DFT results

MgZnTi2O6 (R3, no. 146) by DFT (r2SCAN) → κL along the highest-κ direction at room temperature (r2SCAN, BTE) 6.61 W m-1 K-1